Computed values

compound & space group & system & functional & theoretical E_gap [eV] \\
\hline
tetragonal SnGe4Se3Te2 & I4mm, no. 107 & - & HSE06 hybrid DFT & 0.64 \\
monoclinic Zn3Mg2S4Se & Cm, no. 8 & (010) slab, 7.8 Å slab & OFR2 & 2.81 \\
monoclinic Rh2CrTe4 & C2/m, no. 12 & (110) slab, 3.8 Å slab & PBEsol+DMFT & 0.00 \\
rhombohedral Sc2SbS & R3m, no. 160 & (11-20) slab, 7.4 Å slab & r2SCAN+SOC & 0.00 \\
SrBF5 & Amm2 & - & HSE06 hybrid DFT & 9.06 \\
Li2TeF6 & P-31m & (10-10) surface, 13.1 Å film & HSEsol & 5.39 \\
Ag2ZnBr4 & P-42m & - & HSE06 hybrid DFT & 3.35 \\
SrAg2Zn2 & P4/nmm & - & r2SCAN meta-GGA & 0.00 \\
tetragonal InAg2MgBa & I-4m2, no. 119 & - & HISS & 0.00 \\
tungsten digermanide & - & thin (101)-oriented layer, ~12 Å thick & HSE06 hybrid DFT & 0.00 \\
NbMn4P2 & P42/mnm & (001) surface, 3.6 Å film & HISS & 0.00 \\
tetragonal Mn3NbTiHf & I4/mmm, no. 139 & - & revTPSS & 0.00 \\
cubic CuAuSi & F-43m, no. 216 & (110) slab, 4.0 Å slab & r2SCAN+rVV10+SOC & 0.00 \\
tetragonal AuPd2Cr & P4/mmm, no. 123 & - & optB86b-vdW & 0.00 \\
trigonal In3PSb2 & P-3m1, no. 164 & (11-20) slab, 6.0 Å slab & GGA-PBEsol & 0.00 \\
orthorhombic GaB3P4 & Amm2, no. 38 & - & r2SCAN meta-GGA & 0.22 \\
orthorhombic CuV9 & Cmmm, no. 65 & - & HSE03 & 0.00 \\
tetragonal Ir8W & I4/mmm, no. 139 & (001) slab, 3.8 Å slab & HSE06 hybrid DFT & 0.00 \\
NpO2F2 & R-3m & sheet, 1 layer & HISS & 5.41 \\
monoclinic Ga4TeSe2S & P2/m, no. 10 & - & r2SCANh & 1.86 \\
Y16Sc3Al5O36 & P1 & - & DD-PBE0 & 6.35 \\
BaSb2Ga2O7 & R32 & - & HSE06 hybrid DFT & 4.41 \\
orthorhombic CoNb6Ta2 & Immm, no. 71 & - & GGA-PBEsol & 0.00 \\
hexagonal PtFe3 & P6_3/mmc, no. 194 & - & HSE06 hybrid DFT & 0.00 \\